DFT results

## Bi3OTe3 (space group P63/m)
r²SCAN+rVV10 results
(ρλ)_max (worst transport axis): 843 ×10⁻¹⁶ Ω m²